With PBEsol+DMFT, we obtain for NiRu3 (Cmmm) (at the lattice parameters of Fe3Ni) a largest lasting moment of a d shell in the paramagnet of 0.216 μB, a largest instantaneous moment of a d shell of 1.563 μB and a mass enhancement of the quasiparticles of 1.335.